First-principles data

HfNb2TiO8 [P2/m] was studied in PBEsol+SOC, where its density of states within about 0.4 eV of the Fermi level equals 0.480 states/eV per atom, its largest spin moment on one atom equals 0.552 μB and its largest orbital moment on one atom, in size equals 0.020 μB.

MgCdGe2O4 [Pmm2] was studied in HSE06+D3, where its volume equals 14.5 Å³/atom.

Sc4PdPt2Ga [R-3m] (under uniaxial strain of +0.75% in the [0001] direction) was studied in SevenNet-0 (machine-learned potential), where its volume equals 18.4 Å³/atom.

TiFeRhGe [F-43m] (lattice fixed to that of MnFeRhGe) was studied in PBEsol+DMFT, where its calculated band gap equals 0.00 eV.